First-principles data

Compound	Space group	System	Theory	Remark	Result
C₁₀H₁₆N₂O₃Se₄	C2/c	-	rVV10	without LO-TO splitting	highest zone-center phonon frequency 3134 cm⁻¹
HfCoIn₅	P4/mmm	-	r2SCAN+rVV10	-	density of states within about 0.2 eV of the Fermi level 0.427 states/eV per atom
CuSn₂	Fm3̄m	cell parameters taken from IrSn₂	rSCAN	doubtful	density of states within about 0.2 eV of the Fermi level 0.435 states/eV per atom; mean Fermi velocity 11.71 10⁵ m/s
InAl₂Sb₃	Imm2	applied [010]–[100] shear of +0.75%	MACE-MPA-0 (machine-learned potential)	-	energy relative to the unstrained cell 0.076 meV/atom; shear stress 0.103 GPa
CaIrCoSi₂	F222	ordered I4̄m2 structure	PBEsol+DMFT	-	largest lasting moment of a d shell in the paramagnet 0.057 μB; largest instantaneous moment of a d shell 1.355 μB; mass enhancement of the quasiparticles 1.125
CsLaS₂	R3̄m	-	PBEsol	-	computed smallest direct gap 2.495 eV
Cd₄SSeTe₂	C2/m	-	PET-OMat-S (machine-learned potential)	-	bulk modulus 52 GPa
C₁₀H₈I₂N₂Pt	C2/c	at p = 6 GPa	rVV10	doubtful	hole mass (harmonic mean over directions) 1.864 m_e